Computed values

At the r²SCAN level, the Sb_Ge defect (site 3 of 3) in monoclinic C2Ge3Si4Sn (space group Cm, no. 8) (1/9 substitution) shows a lattice constant a of 12.25 Å, a lattice constant b of 3.722 Å, a lattice constant c of 9.021 Å, a mean distance from the doped site to its 4 nearest neighbours of 2.550 Å and a change in volume per atom of 1.810 %.
At the GGA-PBEsol level, the Y_Cd defect in cubic cadmium oxide CdO (space group F-43m, no. 216) (6.25% Y doping) shows a lattice constant a of 5.078 Å, a mean distance from the doped site to its 4 nearest neighbours of 2.142 Å and a change in volume per atom of 0.691 %.